formula & symmetry & system & functional & result \\
\hline
Sr$_{2}$CuCBr & P4mm, No. 99 & on the lattice of NaSr2CBr & PBE & density of states within about 0.2 eV of the Fermi level 0.406 states/eV per atom \\
SnPt & Pm$\bar{3}$m, No. 221 & on the lattice of CoSn & PBEsol & mean distance to the nearest neighbour 2.687 Å; mean distance from the Pt site to its 8 nearest neighbours 2.687 Å \\